1. HfS₂TaTe₂ in No. 156, Br_Te (next to 3 Ta), x_Br = 12.5%: r2SCAN density of states within about 0.4 eV of the Fermi energy 0.391 states/eV per atom
2. A15 PdV₃, As_Pd, 1 out of 8: r2SCAN+SOC density of states within about 0.4 eV of the Fermi energy 1.106 states/eV per atom
3. Ag₂AlCu in No. 99: PBEsol density of states within about 0.4 eV of the Fermi energy 0.251 states/eV per atom
4. MnP-type PdSi in Pnma, Cd substituting for Pd, 1 in 16: PBEsol density of states within about 0.4 eV of the Fermi energy 0.308 states/eV per atom
5. Al₂InIr₃ in No. 123, Ga_In, 1 out of 4: LDA density of states within about 0.4 eV of the Fermi energy 0.245 states/eV per atom
6. Y5InSe4 in I4/m, neutral Y interstitial, 30-atom cell: LDA density of states within about 0.4 eV of the Fermi energy 0.447 states/eV per atom
7. Al₈NiZr₂ in No. 123: r2SCAN+rVV10 density of states within about 0.4 eV of the Fermi energy 0.347 states/eV per atom
8. Ir₄La₂Si₃V in No. 115, neutral Irᵢ, 30 atoms per supercell: PBEsol density of states within about 0.4 eV of the Fermi energy 0.584 states/eV per atom, maximum site-projected spin moment 0.000 μB
9. Zr2RuPt3Si4 in P-4m2: r2SCAN+D3(BJ)-ATM density of states within about 0.4 eV of the Fermi energy 0.319 states/eV per atom
10. tau4-Al₃FeSi₂ in No. 60: LDA (remark: doubtful: the average over energy may be far from the value at the Fermi level itself, and can even change the other way) density of states within about 0.4 eV of the Fermi energy 0.254 states/eV per atom
11. ordered Pt₂Ge₀.₂Si₀.₈ in No. 2, Ga_Si (site 2 of 2), 1 out of 8: PBEsol density of states within about 0.4 eV of the Fermi energy 0.236 states/eV per atom
12. AuBBa₂Pd₆ in No. 166, Ag_Pd, 1 out of 24: PBEsol density of states within about 0.4 eV of the Fermi energy 0.283 states/eV per atom
13. ordered TaW₀.₅Mo₀.₅C₂ in No. 156, Hf_Ta (site 1 of 2), 1 out of 8: HSE06 density of states within about 0.4 eV of the Fermi energy 0.371 states/eV per atom
14. ordered Sn₀.₁₈₇₅Ge₀.₈₁₂₅ in No. 8, neutral V_Ge (site 6 of 13), 48 atoms per supercell: HSE06 density of states within about 0.4 eV of the Fermi energy 0.121 states/eV per atom
15. Zr6PdIn in Pm-3, Pb substituting for In, 1 in 4: r2SCAN+SOC density of states within about 0.4 eV of the Fermi energy 0.988 states/eV per atom
16. Ag3In4Sn in P3m1, Pb substituting for In (next to 3 Ag and 9 In), 1 in 16: r2SCAN+rVV10+SOC (remark: doubtful) density of states within about 0.4 eV of the Fermi energy 0.363 states/eV per atom
17. Ca₆FO₅ in No. 12, S_O (site 3 of 3), 1 out of 15: r2SCAN+SOC density of states within about 0.4 eV of the Fermi energy 0.200 states/eV per atom
18. Hf₅NbRu₆ in No. 71: r2SCAN-L density of states within about 0.4 eV of the Fermi energy 0.533 states/eV per atom
19. Rh2NiZn3 in P-3m1, Al substituting for Zn (next to 1 Ni, 7 Rh and 6 Zn), 1 in 18: LDA density of states within about 0.4 eV of the Fermi energy 0.471 states/eV per atom
20. Ca₂Ge₄NiPt₃ in No. 115, neutral Ni_Pt (5-fold site), 30 atoms per supercell: v2-sregTM density of states within about 0.4 eV of the Fermi energy 0.510 states/eV per atom
21. AlMo₄TiW₂ in No. 166, neutral V_Ti, 32 atoms per supercell: SG4 density of states within about 0.4 eV of the Fermi energy 0.875 states/eV per atom
22. Au₃Cu₂In₃Pd in No. 189, neutral V_Cu, 27 atoms per supercell: r2SCAN+SOC density of states within about 0.4 eV of the Fermi energy 0.347 states/eV per atom
23. TaSi3C4 in Amm2, neutral Si vacancy (site 1 of 2), 32-atom cell: PBEsol density of states within about 0.4 eV of the Fermi energy 0.107 states/eV per atom
24. ordered Si₀.₂₅Ge₈.₇₅C in No. 160: r2SCAN density of states within about 0.4 eV of the Fermi energy 0.069 states/eV per atom